Simulation summary

According to HSE06, a vacancy of O next to a vacancy of O in HfSiO4 in I41/amd (in its lowest form at each charge) (remark: the supercell may bias an open shell's anisotropy; not checked against measurements) has a hydrostatic strain-induced shift in formation energy for charge state q = +1 at ΔV/V = -1.5%, with EF at the valence band maximum of -72 meV, a hydrostatic strain-induced shift in formation energy for charge state q = +1 at ΔV/V = +1.5%, with EF at the valence band maximum of 56 meV, a change in defect formation energy at -2% biaxial strain in the (001) plane for charge state +1, with the Fermi level at the VBM of -36 meV, a change in defect formation energy at +2% biaxial strain in the (001) plane for charge state +1, with the Fermi level at the VBM of -55 meV, a change in defect formation energy at -1% strain under uniaxial stress along [100] for charge state +1, most favorable orientation, Fermi level at the VBM of -30 meV and a change in defect formation energy at +1% strain under uniaxial stress along [100] for charge state +1, most favorable orientation, Fermi level at the VBM of -46 meV.

According to r2SCAN, the (111) ISF in GaSb (gallium antimonide) in #216 (under 2% compressive biaxial strain in the plane) has a dilatation normal to the fault plane of 0.016 Å and a −eΔφ across the fault, going toward the cation face (φ = electrostatic potential) of -0.026 eV.

At the r2SCAN+rVV10 on rescaled rev-vdW-DF2 geometries level, Al-doped ferromagnetic Ni(111) (one Ni site substituted, 2.0 Å below the surface) (remark: the same calculation in rev-vdW-DF2 missed its lab check on pure metals) shows an Al-on-Ni substitutional formation energy E_form with chemical potentials from the elemental solids (Ni ferromagnetic) of -1.54 eV and an E_segr from a like site at 4.0 Å depth to this site (negative if exothermic) of -0.10 eV.

At the r2SCAN-D4//ωB97X-D3(BJ) level, the gas-phase dissociative ionization e⁻ + triaz → (CH3)2CHNNNC(CH3)2 + H⁺ + 2 e⁻ (parent molecule: the neutral radical of the 1,3-diisopropyltriazenido ligand) (remark: not checked against measurements) shows a thermochemical threshold Eth(0 K) of 15.38 eV.

At the DD-PBE0 on HSE06 geometries level, substitutional O on the C site in 3C-silicon carbide in #216 (3C polytype, charge +1, spin 1/2, about Td symmetry, nucleus: Si with 4 C at 1.87 to 1.89 Å, 3.09 Å from the atom with the most spin, mean of 12 alike) (remark: the cell is far too small for this state; the isotropic part lacks core polarization) shows an isotropic hyperfine constant a(²⁹Si) of -0.61 MHz and an anisotropic part b of the silicon-29 hyperfine interaction (where A∥ = a + 2b) of -0.68 MHz.

According to transition-state theory on ωB97M-V//r2SCAN+rVV10, the reaction O-H* + Hf(NEtMe)4 → O-Hf(NEtMe)3* + HNEtMe (Hf(NEtMe)4 = tetrakis(ethylmethylamido)hafnium) at a full inhibitor layer of acetic acid (bound by AcOH + OH* → C2H3O2* + H2O; 3.4 per nm²) on a-SiO2 slab with 4.1 surface OH per nm² (1.45 nm² cell, gas at 10 Pa) (remark: not checked against measurements; from a constrained structure, not a true saddle; one patch of a glass that a learned potential made; the slab has a lower form; with estimated vibrations) has an Arrhenius activation energy of the reaction from the adsorbed state at 250 °C of 0.56 eV, a log10 of the first-order rate constant for reaction of the adsorbed species, in s⁻¹, at 250 °C of 7.7, a log10(k_−1/s⁻¹) for the reverse step at 250 °C of 2.8 and a log10 of the reactive sticking probability at 250 °C of -7.7.

At the r2SCAN level, an In atom (neighbours O at 2.10, 2.16, 2.18, 2.19 and 2.20 Å; nearest metal Ga at 2.97 Å; 2.5 Å from the defect) at an O vacancy (charge +1; the missing O was bonded to 1 In, 1 Ga and 2 Zn; nearest metals Zn at 2.1 Å, Zn at 2.1 Å, In at 2.5 Å, Ga at 2.9 Å and Ga at 3.2 Å) in amorphous In-Ga-Zn-O (In:Ga:Zn = 3:1:2) (remark: not checked against measurements; a learned potential made the glass; it may ionize in a larger cell; this method's Ga and In couplings were 30 to 70% too small in two measured radicals; the isotropic part lacks core polarization; this form is never the stable one in HSE06) shows a ¹¹⁵In isotropic hyperfine coupling constant of 229 MHz, a principal value of A(¹¹⁵In) with the smallest magnitude of 224 MHz, a ¹¹⁵In hyperfine coupling tensor principal component (intermediate in magnitude) of 225 MHz and a ¹¹⁵In hyperfine coupling tensor principal component (largest in magnitude) of 239 MHz.

According to harmonic transition-state theory on rev-vdW-DF2, the reaction SiCl3CH3* → SiCl2CH3* + Cl* on Si-terminated NbSi2(10-12) (remark: this method missed its lab check on barriers) has a 200 °C forward rate constant, log10(k/s⁻¹) of 6.6, a 300 °C forward rate constant, log10(k/s⁻¹) of 7.5, a 400 °C forward rate constant, log10(k/s⁻¹) of 8.2, a lg(k_rev/s⁻¹) at 300 °C, site-normalised, unit coverages of -0.1 and a base-10 logarithm of the reactive sticking coefficient at 300 °C of -5.2.

According to LAK on r2SCAN geometries, an O atom (neighbours Ga at 1.91 Å (which has 4 O), Zn at 2.04 Å (4 O), In at 2.19 Å (6 O), In at 2.34 Å (4 O); 2.81 Å from the defect) at an O vacancy (charge +1; the missing O was bonded to 1 In, 1 Ga and 2 Zn; nearest metals In at 1.9 Å, Zn at 2.3 Å, Zn at 2.4 Å, Ga at 2.7 Å and Zn at 3.6 Å) in amorphous InGaZnO4 of low density (5.24 g/cm³) (remark: a learned potential made the glass; this form is never the stable one in HSE06) has a Ns↑ − Ns↓ in the atom's PAW sphere of 0.011 electrons and a p-electron spin moment of the atom within its PAW sphere of 0.048 electrons.

According to optB86b-vdW on r2SCAN geometries, Zn on Si's site in Ti5Si3 in P63/mcm (rich limits set by the pure elements or spontaneous vacancies, ignoring other compounds) (remark: not checked against measurements) has a Zn impurity formation energy in the Ti-rich limit, referenced to bulk Zn of -0.24 eV and a Zn impurity formation energy in the Si-rich limit, referenced to bulk Zn of 1.82 eV.

According to HSE06, a substitutional Ag dopant in silicon-I (net spin 1 μB at charge 0 and 2 μB at charge -1) (remark: the spin is unsure) has a transition level ε(-/0) measured from the VBM of 0.66 eV and a transition level ε(-/0) measured down from the CBM of 0.48 eV. As measured, Si (Fd-3m) has a defect level above the valence band of 0.34 eV (for Ag, 300 K, acceptor) and a defect level below the conduction band of 0.54 eV (single crystal, for Ag, acceptor).

At the rev-vdW-DF2 with HSE06 band edges level, Fe on Ta's site in Ta3N5 in Cmcm (on the 4c site with 6 N neighbours at a mean 2.08 Å, with the pure elements as reservoirs) (remark: not checked against measurements) shows a defect formation enthalpy with the Fermi energy at midgap of 5.58 eV and a favoured charge state with the Fermi energy at the middle of the band gap of -1 e.

At the r2SCAN on r2SCAN+rVV10 geometries level, a C atom (bonded to H, C and N, and to Rh of the surface; one of 2 alike) of intact adsorbed pyrrole on bare Rh(111) slab (coverage 1.01 per nm²) shows a ground-state q_Bader(C) of 0.20 e, a Bader charge of C with the core hole (hole charge included) of -0.79 e and an adsorbate's uptake of Bader electrons in response to core ionisation (overstates the charge transfer) of 0.85.

According to ωB97M-V//ωB97X-D3(BJ), gaseous ICN (name: cyanogen iodide) (remark: not checked against measurements) has a vertical first electron affinity of 0.04 eV, an EA_adiab of 1.65 eV and a vertical detachment energy (VDE) of the anion of 3.47 eV.

At the HSE06 on r2SCAN geometries level, an In atom (bonded to 6 O; 3.40 Å from the defect) at an O vacancy holding two H (charge +2; as one H on metal and a hydroxyl; the missing O was bonded to 1 In, 2 Ga and 1 Zn; nearest metals Ga at 1.7 Å, Ga at 2.2 Å, In at 2.4 Å, Zn at 2.5 Å and Zn at 3.6 Å) in amorphous In-Ga-Zn-O (In:Ga:Zn = 1:2:1) (remark: such values missed their lab check, which had only other elements; a learned potential made the glass) shows a ¹¹⁵In NQCC (C_Q) of -256 MHz.

According to harmonic transition-state theory on RPBE//rev-vdW-DF2, the reaction SiClOCH(CH3)2* → CH3CH(CH3)O* + SiCl* on Si-terminated C54-TiSi2(111) has a 200 °C forward rate constant, log10(k/s⁻¹) of 0.4, a 300 °C forward rate constant, log10(k/s⁻¹) of 2.4, a 400 °C forward rate constant, log10(k/s⁻¹) of 3.8 and a lg(k_rev/s⁻¹) at 300 °C, site-normalised, unit coverages of 7.1.

At the HSE06 on r2SCAN geometries level, an In atom (bonded to 5 O at 2.07 to 2.22 Å) (the lower in coupling of 2 such) in amorphous In-Ga-Zn oxide (In:Ga:Zn = 3:1:1) (defect-free, quenched sample 2) (remark: such values missed their lab check, which had only other elements; a learned potential made the glass) shows a ¹¹⁵In NQCC (C_Q) of 165 MHz.

At the r2SCAN-D4//ωB97X-D3(BJ) level, the gas-phase silylation SiH2Cl2 + Si2Cl6 → SiHCl2SiCl3 + SiHCl3 (remark: not checked against measurements) shows an enthalpy of reaction at 298 K of 1.1 kJ/mol.

At the one-shot HSE06 on r2SCAN+rVV10 orbitals and geometries level, an M-phase (P21/c) HfO2 (011) film with 8 layers of metal ions and vacuum on both sides (with 1 × (O replaced by NH) on each face per 37 Å² cell) (remark: not checked against measurements; sensitive to the arrangement of H; the k-mesh can miss a band edge) shows an average ionization potential of the two surfaces of 6.84 eV, an electron affinity averaged over both surfaces of 1.44 eV and a theoretical energy gap (counting any surface states) of 5.40 eV.

At the harmonic transition-state theory on r2SCAN+rVV10//rev-vdW-DF2 level, the reaction MoHCp(CO)3* → MoHCp(CO)2* + CO* on Mo(110) (remark: the same calculation in rev-vdW-DF2 missed its lab check on barriers; it probably has a faster way to split) shows a 200 °C forward rate constant, log10(k/s⁻¹) of 12.5, a 300 °C forward rate constant, log10(k/s⁻¹) of 12.5, a 400 °C forward rate constant, log10(k/s⁻¹) of 12.5, a lg(k_rev/s⁻¹) at 300 °C, site-normalised, unit coverages of 5.2 and a base-10 logarithm of the reactive sticking coefficient at 300 °C of 0.0.

According to LDA on r2SCAN+rVV10 geometries, a T-phase (P4mm) KNbO3 (001) layer between two grounded Pd (001) contacts (16 cation planes thick, ending in NbO2 below and KO above, fcc Pd strained to fit the film, abrupt single-domain model, polarized toward the top interface) (remark: the same calculation in HSE06 missed its lab check; carriers spilled into the film in r2SCAN+rVV10, so barriers and fields reflect a pinned band edge, not the interface) has an n-type SBH (polarization away from the interface) of -0.16 eV, a Schottky barrier for electrons ΦBn (P toward the contact) of 0.31 eV, an EF − EV at the interface that the polarisation points away from of 1.69 eV and a p-type Schottky barrier with polarisation pointing towards the interface of 1.22 eV.

At the a collision-limit estimate on PBE0-D3(BJ) level, the gas-phase reaction Y(NEt2)3 → Y(NEt2)2 + NEt2 (remark: not checked against measurements) shows an upper limit of log10 k∞ (k∞ in s⁻¹) at 200 °C of -17.0, an upper limit of log10 k∞ (k∞ in s⁻¹) at 300 °C of -10.4 and an upper limit of log10 k∞ (k∞ in s⁻¹) at 400 °C of -5.7.

According to rev-vdW-DF2, gaseous MoC10H20N2O2, the monomer of Mo2(iPr-amd)2(OAc)2 (from the crystal with space group P-1, 1 formula unit per primitive cell) has a permanent dipole moment of 2.09 D.

At the HSE06 (relaxed in HSE06) level, a substitutional chlorine impurity (Cl_O) in an amorphous oxide of In and Zn in the atomic ratio 1:1 (mean over sites) (remark: a learned potential made the glass; not checked against measurements; the sites that gave a value needn't be typical) shows an energy of reaction of ½Cl2 with the oxygen vacancy of charge 0 to give a filled site of charge +1 (Fermi level at the bottom of the conduction band, negative if energetically favourable) of -2.00 eV and an energy of reaction of ½Cl2 with the oxygen vacancy of charge +2 to give a filled site of charge +1 (Fermi level at the bottom of the conduction band, negative if energetically favourable) of -1.69 eV.